According to HSE06, gallium sesquitelluride [P6_1, #169] has a calculated band gap of 1.4 eV. In the lab, Ga2Te3 (sphalerite type, F-43m) shows a band gap of 1.1 eV.
According to DD-RSH-CAM, sodium lithium beryllium oxide (NaLiBe3O4) [P-1, #2] has a calculated band gap of 10.0 eV.
At the G0W0 with spin-orbit coupling level, Bi2Ge2O7 [I-42d] shows a calculated band gap of 3.6 eV.
At the HSE06 level, DyTiO3Cl [C2/m, #12] (remark: 4f levels left out) shows a calculated band gap of 4.9 eV.
At the r2SCAN level, CuInTe2 [I-42d] shows a calculated band gap of 0.4 eV. Experiment gives it a band gap of 0.95 eV (chalcopyrite, 298 K).
According to HSE06, rubidium chromium oxide (RbCr3O5) [P2_1/m, #11] has a calculated band gap of 3.4 eV.
At the HSEsol level, Cs16Ag7Bi8GaCl48 [Fm-3m, #225] shows a calculated band gap of 2.2 eV.
According to HSE06, barium platinum tungsten oxide (Ba16PtW7O40) [Cm, #8] has a calculated band gap of 1.4 eV.
At the r2SCAN level, lead scandium oxide (PbScO2) [R-3m, #166] shows a calculated band gap of 0.0 eV.
At the HSE06 level, indium tantalum telluride (InTa4Te8) [R3m, #160] shows a calculated band gap of 0.7 eV.
At the HSE06 level, Pb2GeO6 [Pbcn, #60] shows a calculated band gap of 0.7 eV.
At the G0W0 with spin-orbit coupling level, Pb3TiO5 [P21] shows a calculated band gap of 3.9 eV.